DFT results

Crystal; Case; Method; Remark; Shortest B–O bond length, q = -2 [angstrom]; Shortest B–O bond length, q = -3 [angstrom]
YAG (Y3Al5O12); interstitial boron atom (B_i); HSE06; this charge state isn't settled; 1.48; 1.54